r2SCAN+rVV10 gives an isolated slab of 3 cation layers cleaved from bulk α-Al2O3 (corundum, R-3c) along the (11-20) plane (indexing cell: 4.8 × 4.8 × 13.0 Å, adsorbates: none) (remark: not checked against measurements; it may have no barrier to the lower form; only metastable) a spacing between cation layers 1 and 2 (counted from the surface, mean of both faces) of 2.363 Å.
r2SCAN+rVV10 gives a free-standing (101) film of 6 cation layers cut from polar orthorhombic (Pca21) ZrO2 (polar axis c, with 1 × (F⁻ added on the positive face and O replaced by F on the negative face) per 37 Å² cell) (remark: not checked against measurements) a spacing between cation layers 1 and 2 (counted from the polarization's positive face) of 1.671 Å, a spacing between cation layers 2 and 3 (counted from the polarization's positive face) of 1.852 Å, a spacing between cation layers 3 and 4 (counted from the polarization's positive face) of 1.806 Å, a spacing between cation layers 4 and 5 (counted from the polarization's positive face) of 1.942 Å and a spacing between cation layers 5 and 6 (counted from the polarization's positive face) of 1.645 Å.
r2SCAN+rVV10 predicts that a substrate-free HfO2 film with a thickness of 5 cation layers, cut parallel to the (111) plane of the polar Pca21 crystal (polarization along c, NH substituted for O on both surfaces, 2 per surface per 45 Å² cell) (remark: not checked against measurements) has a spacing between cation layers 1 and 2 (counted from the polarization's positive face) of 2.947 Å, a spacing between cation layers 2 and 3 (counted from the polarization's positive face) of 2.954 Å, a spacing between cation layers 3 and 4 (counted from the polarization's positive face) of 2.923 Å and a spacing between cation layers 4 and 5 (counted from the polarization's positive face) of 2.933 Å.
r2SCAN+rVV10 gives a self-standing TiO2(001) film of 6 cationic layers derived from the bulk brookite structure (9.2 × 5.4 × 5.1 Å cell setting, +2% equibiaxial strain, adsorbate-free) (remark: not checked against measurements) a spacing between cation layers 1 and 2 (counted from the surface, mean of both faces) of 2.783 Å, a spacing between cation layers 2 and 3 (counted from the surface, mean of both faces) of 2.499 Å and a spacing between cation layers 3 and 4 (counted from the surface, mean of both faces) of 2.494 Å.